## gaseous ZrCl2(OtBu), name: (tert-butoxo)dichlorozirconium
G0W0@ωB97X-D3(BJ)//ωB97X-D3(BJ) results
remark: not checked against measurements
binding energy of occupied level 7 counted down from the HOMO, degenerate levels counted once: 12.9 eV
binding energy of occupied level 8 counted down from the HOMO, degenerate levels counted once: 13.2 eV
binding energy of occupied level 9 counted down from the HOMO, degenerate levels counted once: 13.6 eV
binding energy of occupied level 10 counted down from the HOMO, degenerate levels counted once: 13.9 eV
binding energy of occupied level 11 counted down from the HOMO, degenerate levels counted once: 14.5 eV
binding energy of occupied level 12 counted down from the HOMO, degenerate levels counted once: 15.9 eV

## gaseous TaF4(OtBu), name: (tert-butoxo)tetrafluorotantalum
G0W0@ωB97X-D3(BJ)//ωB97X-D3(BJ) results
remark: not checked against measurements
binding energy of occupied level 7 counted down from the HOMO, degenerate levels counted once: 14.6 eV
binding energy of occupied level 8 counted down from the HOMO, degenerate levels counted once: 14.8 eV
binding energy of occupied level 9 counted down from the HOMO, degenerate levels counted once: 15.0 eV
binding energy of occupied level 10 counted down from the HOMO, degenerate levels counted once: 15.2 eV
binding energy of occupied level 11 counted down from the HOMO, degenerate levels counted once: 15.5 eV
binding energy of occupied level 12 counted down from the HOMO, degenerate levels counted once: 16.0 eV

## gaseous BMe3(thf), name: trimethyl(tetrahydrofuran)boron
G0W0@ωB97X-D3(BJ)//ωB97X-D3(BJ) results
binding energy of occupied level 7 counted down from the HOMO, degenerate levels counted once: 12.9 eV
binding energy of occupied level 8 counted down from the HOMO, degenerate levels counted once: 13.3 eV
binding energy of occupied level 9 counted down from the HOMO, degenerate levels counted once: 13.7 eV
binding energy of occupied level 10 counted down from the HOMO, degenerate levels counted once: 14.0 eV
binding energy of occupied level 11 counted down from the HOMO, degenerate levels counted once: 14.6 eV
binding energy of occupied level 12 counted down from the HOMO, degenerate levels counted once: 15.1 eV

## gaseous GeCl3(OtBu), name: (tert-butoxy)trichlorogermane
G0W0@ωB97X-D3(BJ)//ωB97X-D3(BJ) results
binding energy of occupied level 7 counted down from the HOMO, degenerate levels counted once: 12.7 eV
binding energy of occupied level 8 counted down from the HOMO, degenerate levels counted once: 13.1 eV
binding energy of occupied level 9 counted down from the HOMO, degenerate levels counted once: 13.6 eV
binding energy of occupied level 10 counted down from the HOMO, degenerate levels counted once: 13.9 eV
binding energy of occupied level 11 counted down from the HOMO, degenerate levels counted once: 14.2 eV
binding energy of occupied level 12 counted down from the HOMO, degenerate levels counted once: 14.4 eV

## gaseous GeH(OMe), name: hydrido(methoxo)germanium
G0W0@ωB97X-D3(BJ)//ωB97X-D3(BJ) results
remark: not checked against measurements
binding energy of occupied level 7 counted down from the HOMO, degenerate levels counted once: 22.4 eV
binding energy of occupied level 8 counted down from the HOMO, degenerate levels counted once: 30.7 eV

## gaseous GeMe3(OPh), name: trimethyl(phenoxy)germane
G0W0@ωB97X-D3(BJ)//ωB97X-D3(BJ) results
binding energy of occupied level 7 counted down from the HOMO, degenerate levels counted once: 12.5 eV
binding energy of occupied level 8 counted down from the HOMO, degenerate levels counted once: 13.3 eV
binding energy of occupied level 9 counted down from the HOMO, degenerate levels counted once: 14.0 eV
binding energy of occupied level 10 counted down from the HOMO, degenerate levels counted once: 14.0 eV
binding energy of occupied level 11 counted down from the HOMO, degenerate levels counted once: 14.4 eV
binding energy of occupied level 12 counted down from the HOMO, degenerate levels counted once: 14.6 eV

## gaseous RhCl(CO)2, name: dicarbonylchlororhodium
G0W0@ωB97X-D3(BJ)//ωB97X-D3(BJ) results
remark: not checked against measurements
binding energy of occupied level 7 counted down from the HOMO, degenerate levels counted once: 12.5 eV
binding energy of occupied level 8 counted down from the HOMO, degenerate levels counted once: 16.8 eV
binding energy of occupied level 9 counted down from the HOMO, degenerate levels counted once: 17.0 eV
binding energy of occupied level 10 counted down from the HOMO, degenerate levels counted once: 17.1 eV
binding energy of occupied level 11 counted down from the HOMO, degenerate levels counted once: 17.5 eV
binding energy of occupied level 12 counted down from the HOMO, degenerate levels counted once: 20.0 eV

## gaseous TaCl4(OiPr), name: tetrachloro(isopropoxo)tantalum
G0W0@ωB97X-D3(BJ)//ωB97X-D3(BJ) results
remark: not checked against measurements
binding energy of occupied level 7 counted down from the HOMO, degenerate levels counted once: 13.5 eV
binding energy of occupied level 8 counted down from the HOMO, degenerate levels counted once: 13.5 eV
binding energy of occupied level 9 counted down from the HOMO, degenerate levels counted once: 14.0 eV
binding energy of occupied level 10 counted down from the HOMO, degenerate levels counted once: 14.3 eV
binding energy of occupied level 11 counted down from the HOMO, degenerate levels counted once: 14.3 eV
binding energy of occupied level 12 counted down from the HOMO, degenerate levels counted once: 14.6 eV